TASK run on potassium silver vanadium oxide KAg₂VO₄ in I4̄2m finished: hole mass (harmonic mean over directions) = 1.329 m_e
AM05 run on ZnHgSeTe in R3m, Zn(Hg)⁰ center (next to 3 Se and 1 Te), 32-atom supercell, elemental reference states (remark: doubtful: it includes the strain energy of another functional's geometry) finished: formation energy = -0.3 eV
LDA run on MnSeO₄ in Cmcm finished: hole mass (harmonic mean over directions) = 1.017 m_e, largest spin moment on one atom = 4.758 μB; vs lab value: ordered moment 4.76 μB (α, NiSO4 type, for Mn, 5 K, neutron diffraction)
PET-OMAD-S (machine-learned potential) run on intermetallic Sr₂MgGa₃Sn₄ in C222, Sb(Sn) center (site 1 of 3), substituted fraction x = 1/12 (remark: doubtful) finished: substitution energy = 0.1 eV
HSE06 run on intermetallic Ag₂Cu₃Al₈ in Cmmm, (110) surface, 13.7 Å thick film finished: computed band gap = 0.0 eV
r²SCAN run on scandium chromium carbide Sc₂CrC₂ in C2/m, (001) surface, 5.5 Å thick film finished: work function = 3.0 eV
MACE-MPA-0 (machine-learned potential) run on ScNbO4 in C2/m finished: bulk modulus = 138 GPa
MACE-MPA-0 (machine-learned potential) run on VPd2NiGe2 in P-4m2 (remark: doubtful: the cell is unstable against strain in DFT) finished: elastic constant C44 = 14.87 GPa, Poisson's ratio (Hill average) = 0.409, longitudinal speed of sound in a polycrystal = 4.354 km/s, transverse speed of sound in a polycrystal = 1.710 km/s, elastic Debye temperature = 236.5 K
HSE06 run on CoPt2Pd2 in I4/mmm, (110) surface, 3.8 Å film finished: net magnetic moment = 0.8 μB/atom
PET-OMat-S (machine-learned potential) run on uranium cobalt silicide UCo₂Si₂ in Fmmm, Co(Si)⁰ center, 30-atom supercell, elemental reference states finished: formation energy = 1.2 eV
HSE06 run on intermetallic RuCoCuAl in F4̄3m finished: computed band gap = 0.0 eV
r²SCAN run on potassium tantalum bismuth oxide K₃Ta₂BiO₉ in P3̄m1, W(Ta) center, substituted fraction x = 1/4 finished: lattice constant a = 5.748 Å, lattice constant c = 7.084 Å, mean distance from the doped site to its 6 nearest neighbours = 1.936 Å, change in volume per atom = 1.751 %